| compound | symmetry | system | method | result |
|---|---|---|---|---|
| PtAu | Cmme | 4/4 SL | DFT (PBEsol) | average distance from Pt to its 10 nearest neighbors 2.756 angstrom |
| Pt2Ni2GeSi3 | Pm | - | DFT (PBEsol) | average distance from Pt to its 10 nearest neighbors 2.634 angstrom |
| RuPtNi2Si4 | Pm | 2/2 SL | DFT (PBE) | average distance from Pt to its 10 nearest neighbors 2.615 angstrom; average distance from Ru to its 10 nearest neighbors 2.594 angstrom |
| PdPtSi2 | P2_1/m | 3/3 SL | DFT (PBEsol) | average distance from Pt to its 10 nearest neighbors 2.664 angstrom; average distance from Pd to its 10 nearest neighbors 2.649 angstrom |
| PdPtGeSi | Pm | 1/1 SL | r2SCAN meta-GGA | average distance from Pt to its 10 nearest neighbors 2.709 angstrom; average distance from Pd to its 10 nearest neighbors 2.712 angstrom |